Simulation summary

Ca2VIr3 in P63/mmc, neutral vanadium-site vacancy, pure-element reservoirs, 36-atom supercell
functional: r2SCAN+SOC
remark: doubtful: it includes the strain energy of another functional's geometry
E_f: 2.7 eV

BaPt4Pd8 in C2/m, neutral palladium-site vacancy (10-fold site), pure-element reservoirs, 26-atom supercell
functional: rMS-RPBEl
remark: doubtful: it includes the strain energy of another functional's geometry
E_f: 1.1 eV

Ag2InGaTe4 in I-42m, neutral gallium on the silver site, pure-element reservoirs, 32-atom supercell
functional: HSE06
remark: doubtful: it includes the strain energy of another functional's geometry
E_f: 1.4 eV

Zr6NO in P-31c, neutral oxygen-site vacancy, pure-element reservoirs, 32-atom supercell
functional: PBEsol
E_f: 6.1 eV

Ba2SrMgO in P4/mmm, neutral oxygen-site vacancy, pure-element reservoirs, 30-atom supercell
functional: LDA
remark: doubtful: it includes the strain energy of another functional's geometry
E_f: 6.1 eV

Cd2Hg3STe4 in Cm, neutral mercury-site vacancy (site 3 of 3), pure-element reservoirs, 30-atom supercell
functional: LAK
remark: doubtful: it includes the strain energy of another functional's geometry
E_f: 0.7 eV

Ca3MgPd8 in P1, neutral calcium-site vacancy (next to 4 Ca and 12 Pd), pure-element reservoirs, 36-atom supercell
functional: PBEsol
E_f: 2.6 eV

NiV2F12 in P-1, neutral nickel on the vanadium site, pure-element reservoirs, 45-atom supercell
functional: rVV10
E_f: 8.9 eV

Hf5C3Sn2 in P-1, neutral carbon-site vacancy (site 1 of 2), pure-element reservoirs, 30-atom supercell
functional: WC
remark: doubtful: it includes the strain energy of another functional's geometry
E_f: 3.5 eV

Ba2Mg4Sn3Sb in P-4m2, neutral Sn interstitial, 40-atom cell, from the pure elements
functional: r2SCAN
remark: doubtful
E_f: 2.5 eV

InGaNAs in Pmm2, neutral gallium-site vacancy, pure-element reservoirs, 32-atom supercell
functional: PBEsol
E_f: 1.2 eV

SrAg4In8 in C2/m, neutral indium on the silver site, pure-element reservoirs, 26-atom supercell
functional: HSE06
remark: doubtful: it includes the strain energy of another functional's geometry
E_f: 0.6 eV

W3MoSe4Te4 in P-6m2, neutral molybdenum on the tungsten site (next to 3 Se and 3 Te), pure-element reservoirs, 48-atom supercell
functional: rVV10
E_f: -0.5 eV

ordered PtSe1.5Te0.5 in P2/m, neutral tellurium-site vacancy, pure-element reservoirs, 24-atom supercell
functional: rVV10
E_f: 1.7 eV

W3VS7Se in Pm, neutral sulfur-site vacancy (site 4 of 7), pure-element reservoirs, 24-atom supercell
functional: r2SCAN+D3(BJ)
E_f: 3.5 eV

Hg2NbF6 in P-31m, neutral mercury-site vacancy, pure-element reservoirs, 27-atom supercell
functional: SevenNet-l3i5 (machine-learned potential)
remark: doubtful: it relaxed to a cell whose proportions differ from the given one's by over 8%
E_f: 0.1 eV

VHfNbC3 in P3m1, neutral hafnium-site vacancy, pure-element reservoirs, 24-atom supercell
functional: PET-OMAD-S (machine-learned potential)
E_f: 6.8 eV

ZrTi2GeO8 in C222, neutral oxygen-site vacancy (next to 2 Ti and 1 Zr), pure-element reservoirs, 72-atom supercell
functional: r2SCAN
E_f: 5.8 eV

Sr3Ca3As4P2 in P-62m, neutral phosphorus-site vacancy, pure-element reservoirs, 36-atom supercell
functional: HSE06
E_f: 2.1 eV

Ca2MgPt4Si3 in P-4m2, neutral silicon on the platinum site (site 2 of 3), pure-element reservoirs, 30-atom supercell
functional: r2SCAN
E_f: 1.8 eV

CdPtRh2O6 in Cmmm, neutral platinum on the rhodium site, pure-element reservoirs, 30-atom supercell
functional: r2SCAN+D3(BJ)-ATM
E_f: 0.5 eV

Pt5Cu6 in P1, neutral Cu-on-Pt antisite (site 4 of 5), 33-atom cell, Pt-rich
functional: PET-OMAD-S (machine-learned potential)
E_f: 0.2 eV

ZrCd in P4/nmm, neutral cadmium on the zirconium site, 36-atom supercell, Cd-rich conditions
functional: r2SCAN
E_f: 0.0 eV

Mn11Si5 in Pm-3m, neutral manganese-site vacancy (next to 8 Mn), 32-atom supercell, Si-rich conditions
functional: r2SCAN
E_f: -0.5 eV

Mg4Zn4S7Se in Pm, neutral S vacancy (site 7 of 7), 32-atom cell, from the pure elements
functional: r2SCAN
E_f: 4.5 eV

GeSi13 in Cm, neutral germanium interstitial, 28-atom supercell, Ge-rich conditions
functional: PBEsol
E_f: 3.3 eV

Zn3Al2Sn3N8 in Pm, neutral zinc interstitial, pure-element reservoirs, 32-atom supercell
functional: LDA
remark: doubtful: it includes the strain energy of another functional's geometry
E_f: 0.7 eV

ScNi4Au in F-43m, neutral gold-site vacancy, pure-element reservoirs, 24-atom supercell
functional: optB86b-vdW
remark: doubtful: it includes the strain energy of another functional's geometry
E_f: 2.3 eV

Y7Rh3 in P63mc, neutral oxygen in an interstitial position, 40-atom supercell, Y-rich conditions
functional: PBEsol
E_f: -5.3 eV

glaserite-type Rb3NaRu2O8, neutral rubidium-site vacancy (6-fold site), pure-element reservoirs, 42-atom supercell
functional: MACE-MPA-0 (machine-learned potential)
E_f: 2.6 eV

ordered Zr0.4Ti0.6C in R-3m, neutral oxygen in an interstitial position, pure-element reservoirs, 40-atom supercell
functional: PBEsol
E_f: 0.9 eV

Sc3Ir2NiSn3 in P31m, neutral tin on the iridium site, pure-element reservoirs, 27-atom supercell
functional: LAK
remark: doubtful: it includes the strain energy of another functional's geometry
E_f: 3.0 eV